First-principles data

VTaSe4 [P-6m2] was studied in PBE+D3(BJ), where its E_form equals -0.75 eV per atom.
Ag2Br3 [R-3c] was studied in DFT-PBE, where its E_form equals -0.35 eV per atom.
Within revTPSS, ScAg2 [I4/mmm] (remark: doubtful: it includes the strain energy of another functional's geometry) is found to have an E_form of -0.30 eV per atom.
TiTaAlC [P-6m2] was studied in RPBE (remark: doubtful: it includes the strain energy of another functional's geometry), where its E_form equals -0.69 eV per atom.
AlInN2 [P2/m] (P2/m order with 56% unlike pairs) was studied in PBEsol+D3 (remark: doubtful: it includes the strain energy of another functional's geometry), where its E_form equals -0.69 eV per atom.
Within DFT-PBE, Nb8AsP7 [C2] is found to have an E_form of -0.99 eV per atom.
Within DFT-PBE, LaBiV2O8 [I-4m2] is found to have an E_form of -2.44 eV per atom.
Y2SSe2 [P-6m2] was studied in MACE-MPA-0 (machine-learned potential), where its E_form equals -1.71 eV per atom.